Crystal  System  Theory  Remark  Result
dangling bond on an N atom bonded to two Si, near Si$_{3}$N$_{4}$/polar-Al$_{0.25}$Ga$_{0.75}$N interfaces  2.4 Å into the amorphous Si3N4 from interface 2, the N face, (000-1), of Al0.25Ga0.75N against Si3N4, total charge 0, reaction: N-H + H′2 → N-H′ + HH′  HISS + transition-state theory with a kT/h prefactor  one path at one site in one model; an end point may not be fully relaxed; more than one step, with one saddle converged; not checked against measurements  log10 k$_{f}$ (k$_{f}$ in s⁻¹, ZPE-corrected) at 125 °C -2.5; log10 k$_{f}$ (k$_{f}$ in s⁻¹, ZPE-corrected) at 400 °C 4.1
SiO$_{2}$ on pseudomorphic Si$_{0.75}$Ge$_{0.25}$(110) with the in-plane lattice constant of Si  Si dangling bond (backed by three Si, a centre of the Pb family) near the interface, 0.9 Å into the Si0.75Ge0.25 from interface 1, total charge 0, reaction: Si-H + H′2 → Si-H′ + HH′  RPBE + transition-state theory with a kT/h prefactor  one path at one site in one model; the same calculation in HSE06 missed its lab check  log10 k$_{f}$ (k$_{f}$ in s⁻¹, ZPE-corrected) at 125 °C -19.1; log10 k$_{f}$ (k$_{f}$ in s⁻¹, ZPE-corrected) at 400 °C -5.8; common logarithm of the zero-point-corrected back-reaction rate in s⁻¹ at 125 °C -18.3; common logarithm of the zero-point-corrected back-reaction rate in s⁻¹ at 400 °C -5.3